Crystal & Space group & Functional & Specific surface energy [J m-2] \\
\hline
MgCl$_6$(011) surface & P$\bar{1}$ & r2SCAN+rVV10 & 0.17 \\